Computed values

Formula	System	Method	Remark	Result
loss of a C atom from CH2C(C)C(C)CHCHC* to the Ru(0001) surface, leaving CH2C(C)CCHCHC* + C*	-	rev-vdW-DF2	not checked against measurements	reaction energy (each species adsorbed separately) 0.33 eV
decomposition step of surface-bound cyclic CCHCHCHCHCH to cyclic CCCHCHCHCH plus adsorbed H on Rh(211)	-	optB88-vdW//rev-vdW-DF2	not checked against measurements	reaction energy (each species adsorbed separately) 0.15 eV
loss of one H atom from adsorbed CH3CH(CH3)OH to the Mo(110) surface, leaving CH3CH(CH2)OH* and H*	-	r2SCAN+rVV10//rev-vdW-DF2	not checked against measurements	reaction energy (each species adsorbed separately) -0.64 eV
the reaction AlH2(acac)* → AlH2* + acac* on Cu(111)	acac: acetylacetonate	rev-vdW-DF2	this method puts whole depositions too far uphill	reaction energy (each species adsorbed separately) 1.94 eV
otherwise H-covered Si(001)-2×1	reaction GaCl3(g) → GaCl2* + Cl* (dissociative adsorption) at the two atoms of one dimer (bare Si and bare Si), 2.36 nm² cell	r2SCAN+rVV10	not checked against measurements	reaction energy (from the separated reactants to the product) -2.85 eV
decomposition CH3CHCH2* → CH3CHCH* + H* over MnP-structured RhSi (011), Si termination, axes b < a < c	-	rev-vdW-DF2	not checked against measurements	reaction energy (each species adsorbed separately) 0.22 eV
elementary step SiCl2CH2CHCH2* → CH2CHCH2* + SiCl2* on Si-terminated IrSi(011) (b < a < c setting)	-	RPBE//rev-vdW-DF2	not checked against measurements	reaction energy (each species adsorbed separately) -0.30 eV
dissociation of adsorbed TiNI2 into adsorbed TiNI and I on the N/Ti-terminated TiN(100) surface	-	r2SCAN+rVV10//rev-vdW-DF2	this method puts whole depositions too far uphill	reaction energy (each species adsorbed separately) 0.86 eV